rev-vdW-DF2 gives the reaction Ru(dmbd)* → Ru* + dmbd* on Ru(10-11) (dmbd: 2,3-dimethylbutadiene) (remark: this method puts whole depositions too far uphill) a reaction energy (each species adsorbed separately) of -0.22 eV.

r²SCAN predicts that interstitial O in amorphous In-Ga-Zn oxide (In:Ga:Zn = 2:1:2) (at a site where it rests at charge 0 as a peroxide ion, with O bonded to Ga at 2.05 Å, In at 2.24 Å, and O bonded to Ga at 1.91 Å, In at 2.21 Å) (remark: a learned potential made the glass; not checked against measurements, and a related check on crystals missed; a single hole may be bound too weakly; one site in one model) has an effective correlation energy U of -0.03 eV.

r²SCAN predicts that one impact of a neutral 25 eV Ar atom on clean Si(100)-p(2×2) asymmetric-dimer surface after addition of 10.2 Cl/nm² (incident along the normal, on a line that passes 1.55 Å from Cl 0.7 Å below the top and 1.81 Å from Cl 1.9 Å below the top, slab at 0 K, at the moment of the greatest force on the projectile) (remark: not checked against measurements; one trajectory, not a mean) has a potential energy (relative to the slab at rest and the projectile far away) of 7.10 eV.

CCSD(T)//ωB97X-D3(BJ) gives the dissociative attachment process e + ReH4 → H⁻ + ReH3 in the gas phase (remark: not checked against measurements; a ground state's spin is unsure) a thermochemical threshold energy at 0 K of 2.00 eV.

RPBE//r²SCAN+rVV10 gives the reaction H* + H* → H2(g) (recombinative desorption; both atoms leave one Ge atom) with both atoms from the first of two neighbouring top atoms that aren't dimerised (GeH-H and GeH-H) on H-covered Ge(001)-2×1, strained by −3.0% in its plane (2.41 nm² cell) (remark: not checked against measurements) a reaction energy (to the separated products) of 0.35 eV and a reaction energy (to the adsorbed products, before desorption) of 0.82 eV.

HSE06 on r²SCAN geometries gives a Ga atom (bonded to 4 O at 1.84 to 1.87 Å) in amorphous InGaZnO_x (In/Ga/Zn molar ratio 1/3/6) (non-defective cell, melt-quench realization 1) (remark: such values missed their lab check; a learned potential made the glass) a quadrupole coupling C_Q of ⁷¹Ga of 12.6 MHz.

PBEsol ΔSCF on r²SCAN+rVV10 geometries predicts that a C atom (bonded to 3 H and N; one of 8 alike) of intact adsorbed Ti(NMe2)4 on amorphous Si3N4 with 4.3 NH2 and 4.3 NH per nm² (coverage 0.86 per nm²) (remark: its lab check passed, but had no case like this; one small patch, and a learned potential made the glass; the surface is metastable, as it has a lower form; partly dissociated, with a bond stretched by over 18%; a bond of the surface opens) has a core-level C 1s binding energy (from the vacuum level of the adsorbate-free surface, calibrated to one measured line) of 289.93 eV.

LDA gives bilayer HfSe2 stacked AbC AcB with one layer rotated in plane by 180° (registry given bottom first, anions in caps, symmetric dual-gate FET doping, electronic T = 300 K, frozen ions) (remark: not checked against measurements) a share of the carriers on layer 1 from the bottom with 3×10¹³ holes per cm² of 0.60, a share of the carriers on layer 2 from the bottom with 3×10¹³ holes per cm² of 0.40, a share of the carriers on layer 1 from the bottom with 1×10¹³ holes per cm² of 0.70, a share of the carriers on layer 2 from the bottom with 1×10¹³ holes per cm² of 0.30, a share of the carriers on layer 1 from the bottom with 0.3×10¹³ holes per cm² of 0.77 and a share of the carriers on layer 2 from the bottom with 0.3×10¹³ holes per cm² of 0.23.